Computed values

- Sc2Cu5Al5 (space group P-6m2): r2SCAN, with independent particles imaginary part of the film's refractive index at 365 nm 2.98, refractive index n of the film at 365 nm 2.34
- TiV3O9 (space group Cc): r2SCAN+U bulk modulus K 41 GPa
- 1T-molybdenum disulfide: r2SCAN+rVV10 E_f -0.70 eV atom⁻¹ [observed: MoS2 (hexagonal, P63/mmc): formation enthalpy -275.7 kJ/mol (298 K)]
- Ba3SiO5 (space group I4/mcm): r²SCAN largest principal value of the r2SCAN BTE lattice thermal conductivity tensor at room temperature 1.41 W/(m K)
- tetragonal NaGaTe2 (sodium gallium telluride) (space group I4/mcm, no. 140): ensemble Monte Carlo (on r2SCAN's valleys corrected by HSE06) (remark: with the atoms held under strain) drop in electron drift velocity from its peak to its value at twice the peak field 28 %, electron v_d,max 1.03 10⁷ cm/s, field required for 90% of maximum electron velocity 30 kV/cm, electron mobility parallel to the electric field (Monte Carlo) 310 cm²/(V s), field E_peak of maximum electron drift velocity 40 kV/cm, average carrier energy for electrons under a 20 kV/cm applied field 0.065 eV
- orthorhombic BaIn2Sb4 (barium indium antimonide) (space group Pnma, no. 62): HSE06 HSE06 conduction-band complexity factor 3.5, effective mass m* of electrons along the axis of smallest mass from the HSE06 hybrid functional 0.10 m_e, HSE06 conduction-band effective mass in the heavy-mass direction 0.98 m_e, min[E_CB2(k) − E_CB1(k)] for k near the CBM (HSE06) 0.00 eV, assured Fermi surface complexity factor for electrons from HSE06 3.5, assured HSE06 electron DOS effective mass 0.53 m_e
- RbNaZn3O4 (space group Cm): r²SCAN density 4.97 g cm⁻³, energy relative to the most stable decomposition products 8 meV/atom, crystal binding energy relative to isolated atoms 3.53 eV atom⁻¹
- tetragonal ordered ZnSe0.5S0.5 (space group P-4m2, no. 115): HSE06 calculated electronic band gap 2.68 eV
- monoclinic CrP2O7 (space group P2_1, no. 4): Boltzmann equation in the hybrid HSE06 proportion of lattice thermal conductivity due to interband phonon tunnelling at room temperature (Boltzmann transport, HSE06) 7.02 %, average phonon linewidth-to-frequency ratio at room temperature from the Boltzmann transport equation with HSE06 1.49 %
- orthorhombic barium zinc fluoride (BaZnF4) (space group Cmc2_1, no. 36), (010) facet: r2SCAN+rVV10 surface energy σ 0.46 J/m^2
- orthorhombic Ti3AlO (titanium aluminum oxide) (space group Cmcm, no. 63): r²SCAN E_f -1.39 eV atom⁻¹
- orthorhombic ScCrC2 (scandium chromium carbide) (space group Pmmn, no. 59): r2SCAN, from the optical spectrum Drude plasma frequency 2.34 eV
- monoclinic PbZrO4 (lead zirconium oxide) (space group P2/c, no. 13), temperature: 900, bands: hse06, carriers: electrons, doping: 19: strained cells' stresses (r2SCAN) longitudinal modulus used as AMSET input 232 GPa
- rhombohedral Al2MgTe2S2 (space group R-3m, no. 166): r2SCAN+rVV10 electron effective mass for density of states calculations 1.70 m_e, m*_DOS,h 1.73 m_e, minimum energy separation to the next conduction band for states near the CBM 0.16 eV, lightest principal electron mass 0.27 m_e, maximum directional electron effective mass 1.75 m_e, magnitude of the exchange splitting of the conduction band edge 0.00 eV
- monoclinic In3Te2Se2 (space group C2/m, no. 12), (31-1) facet: r2SCAN+rVV10 WF 4.70 eV
- orthorhombic CaTi2O5 (calcium titanium oxide) (space group Pmmn, no. 59): first-order quasi-harmonic phonons in HSE06 (with r2SCAN's k-mesh correction) HSE06 volume at room temperature including vibrational effects 13.19 Å3/atom, fraction of the positive contribution to thermal expansion canceled by modes with negative Grüneisen parameters at room temperature (HSE06) 1 %